Computed values

Within r2SCAN, Ir4PdIn5 [P4/mmm] (remark: metallic, and in good metals electrons carry most of the heat) is found to have a K/μ of 2.73, a speed of sound (longitudinal) of 4.36 km/s, a shear wave velocity of 2.16 km/s, an average sound velocity of 2.43 km/s, a Debye temp. of 281 K and a theoretical minimum κL of 0.73 W/(m K). HfZr5Rh6 [C2/m] was studied in r2SCAN, where its C46 equals 1.3 GPa.